DFT results

| Formula | Space group | System | Theory | Remark | Result |
|---|---|---|---|---|---|
| ZnGaInO₄ | P2/m | native oxygen interstitial (Oᵢ), host with row-type Ga–Zn order, defect in charge state q = -2 | r²SCAN | - | Q_O (Bader, single atom at r = 0.0 Å from the defect centre) -1.28 e; Q_Ga (Bader, single atom at r = 1.9 Å from the defect centre) 1.91 e; Q_Zn (Bader, single atom at r = 2.0 Å from the defect centre) 1.33 e; Q_Zn (Bader, single atom at r = 2.1 Å from the defect centre) 1.36 e; Q_Zn (Bader, single atom at r = 2.2 Å from the defect centre) 1.36 e; O Bader charge (mean of 2 atoms, 2.4 Å from defect centre) -1.31 e |
| quartz (SiO₂) | P3₂21 | defect pair of an arsenic-for-silicon substitution and a vacant silicon site (AsSi–VSi), q = -3 | r²SCAN | such values missed their lab check; an unsure alignment | ΔEB(O 1s) w.r.t. perfect bulk (initial-state approx., 1 atom, 3.1 Å from defect center) -2.08 eV; ΔEB(O 1s) w.r.t. perfect bulk (initial-state approx., 1 atom, 4.0 Å from defect center) -2.90 eV; initial-state O 1s BE shift vs. pristine bulk (one atom at 4.6 Å from the defect center, lower-valued of 2 distinct environments there) -5.40 eV; initial-state ΔEB(O 1s) w.r.t. perfect crystal (one atom at r = 4.6 Å from defect center, higher-valued of 2 site types at this r) -2.62 eV; ΔEB(O 1s) w.r.t. perfect bulk (initial-state approx., 1 atom, 5.0 Å from defect center) -0.95 eV; ΔEB(O 1s) w.r.t. perfect bulk (initial-state approx., 1 atom, 5.2 Å from defect center) -1.02 eV |